DFT results

formula & space group & case & functional & remark & result \\
\hline
hydrogen interstitial close to the amorphous Al2O3/amorphous SiO2 interface & - & 0.7 Å from interface 1 in a-SiO2, bonded to 1 O for q = +1 and to 2 Al for q = -1 & HSE06 hybrid DFT & one site in one model; a metastable level; its depth differs with its charge; this method missed its lab check & transition level above valence band of amorphous Al2O3 (0/-1) 2.04 eV; transition level below conduction band of amorphous Al2O3 (0/-1) 3.40 eV; transition level above valence band of amorphous SiO2 (0/-1) 2.56 eV; transition level below conduction band of amorphous SiO2 (0/-1) 4.91 eV \\
HfZrO4 (hafnium zirconate) & Pc, No. 7 & nitrogen substitutional on oxygen, O site, 2 Hf + 1 Zr neighbours at a mean 2.11 Å, net moment 1 μB at charge +2 and 0 μB at charge +1, metastable form at charge +1 & HISS & such barriers missed their lab check, and real ones can be far lower & classical capture barrier from the configuration-coordinate curves (electron capture at charge +2) 1.33 eV; Marcus capture barrier (electron capture at charge +2) 1.07 eV \\
wurtzite gallium mononitride & - & beryllium–vacancy defect pair (Be_{Ga}–V_{N}), lowest-energy structure taken separately for each charge & HSE06 hybrid DFT & its two charges lie on unlike sites or axes; not checked against measurements & transition level above the valence band top at a hydrostatic volume change of -1.5% (+2/0) 0.913 eV; transition level above the valence band top at a hydrostatic volume change of +1.5% (+2/0) 1.124 eV; transition level above the valence band top at -2% biaxial strain in the (001) plane (+2/0) 0.584 eV; transition level above the valence band top at +2% biaxial strain in the (001) plane (+2/0) 1.298 eV; transition level above the valence band top at -1% strain under uniaxial stress along [100] in the most favourable orientation (+2/0) 0.925 eV; transition level above the valence band top at +1% strain under uniaxial stress along [100] in the most favourable orientation (+2/0) 1.064 eV \\
tetragonal P4mm KNbO3(001) ferroelectric capacitor with Ir(001) electrodes under short-circuit boundary conditions & - & 16 cation planes thick, ending in NbO2 below and KO above, fcc Ir strained to fit the film, abrupt single-domain model, polarized toward the top interface, reached by spontaneous reversal from the opposite polarity, at the interface that the polarization points toward & r2SCAN+rVV10 & not checked against measurements & areal density of contacts from the film's O to the electrode's Ir 6.3 per nm²; shortest length of contacts from the film's O to the electrode's Ir 2.26 Å; mean length of contacts from the film's O to the electrode's Ir 2.26 Å; areal density of contacts from the film's K to the electrode's Ir 31.7 per nm²; shortest length of contacts from the film's K to the electrode's Ir 2.76 Å; mean length of contacts from the film's K to the electrode's Ir 3.56 Å \\
a shorted capacitor of wurtzite AlN (0001) between V(111) electrodes & - & 8 cation planes thick, bcc V strained to fit the film, abrupt single-domain model & PBEsol with a finer k-mesh on r2SCAN+rVV10 geometries & the same calculation in r2SCAN+rVV10 missed its lab check; an electrode reconstructed; includes any change in the interface's bonding & change in the electron barrier on polarization switching (pointing away from the electrode minus toward it) 0.28 eV \\
surface obtained by adding 1.5 O atoms per nm² to bare Cu(111) & - & recoil ejection of CuO from the surface, kick along the outward normal to the group CuO as a whole with ligands that it shared with its neighbours, which has 9 Cu-Cu and 2 O-Cu bonds to the surface and whose Cu lies 1.09 Å below the highest atom, 0.66 nm² cell at 0 K & r2SCAN molecular dynamics & this method missed its lab check on differences between elements' cohesive energies; a weaker kick sends it skimming sideways, and might free it in the end; the threshold for a recoil of one of its atoms alone could be quite different & threshold recoil energy 7.60 eV; ratio of the threshold recoil energy to the frozen-atom removal energy 1.20 \\
surface-hydroxylated m-HfO2(-111) (2.3 OH_t and 2.3 OH_br per nm²) & - & C atom (in C12H14Hf; bonded to 3 C and Hf; C-C 1.41 to 1.49 Å, C-Hf 2.61 Å) of the adsorbed product of the step O-H* + O-Hf(MeCp)2(OMe)* → (O)2Hf(MeCp)2* + MeOH (earlier: Hf(MeCp)2Me(OMe) binds at O-H and loses Me as CH4), at a coverage of 0.76/nm² & HSE06 ΔSCF on r2SCAN+rVV10 geometries & not checked against measurements; the product may have lower forms & core-level C 1s binding-energy shift (relative to C bonded to 3 C and Hf in gaseous Hf(MeCp)2Me(OMe)) 0.14 eV \\
adsorbate-free W(110) & - & band of the skeletal bend at C bonded to two C, N and two W (mixed with the symmetric W-C stretch of C bonded to two C, N and two W; the 3rd highest in wavenumber of 3 such; one mode per cell) at the reacting site after the step aniline → NHPh* + H* (aniline dissociates at a bond to H), 1.1 nm² surface cell & rev-vdW-DF2 & such values missed their lab check in r2SCAN+rVV10; the product may have lower forms & harmonic wavenumber 337 cm-1 \\
In-Ga-Zn oxide (amorphous, 3:2:1 metal atomic ratio) & - & In atom (bonded to 4 O; 3.36 Å from the defect) at an O vacancy (charge 0; the missing O was bonded to 2 In, 1 Ga and 1 Zn; nearest metals In at 1.7 Å, Ga at 1.8 Å, Zn at 2.2 Å, In at 2.4 Å and In at 3.4 Å) & HSE06 on r2SCAN geometries & such values missed their lab check, which had only other elements; a learned potential made the glass; the sign means little, as η is near 1 & quadrupole coupling C_Q of ¹¹⁵In -252 MHz \\
MgCl2(10-14) & - & ligand transfer Cl* + Hacnac → acnac* + HCl (acnac = 4-iminopent-2-en-2-olate), which hands acnac to a top Mg atom (originally bonded to 5 Cl), 1.56 nm² cell & r2SCAN+rVV10 & - & zero-point correction to the activation barrier (from the adsorbed state) -0.13 eV; zero-point correction to the transition-state energy (relative to the separated reactants) -0.09 eV; zero-point correction to the adsorption energy before reaction 0.04 eV \\
additional Cl atom in a-Ta50N32O18 & - & avg. over cells, w/o tunneling & PBEsol + harmonic transition-state theory on rescaled r2SCAN geometries and vibrations & not checked against measurements; a cell of the glass isn't fully settled; the settled glass's own saddles weren't calculated, which makes the barrier unsure; a most stable site has a host atom moved to another place, and a lower one may have been missed; an unconverged hop may be higher; leaves out a cell with no converged saddle; for H in metallic glasses such barriers are mostly above the measured ones; a learned potential made the glass; may be off by several orders of magnitude & log10 of the diffusivity in m²/s (25 °C) -86.9; log10 of the diffusivity in m²/s (100 °C) -70.9; log10 of the diffusivity in m²/s (400 °C) -42.4 \\
Al3 Ru2 & I4/mmm, No. 139 & - & r2SCAN meta-GGA & not checked against measurements & bulk ballistic conductance per area at 300 K (along [010]) 0.488 ×10¹⁵ S/m² \\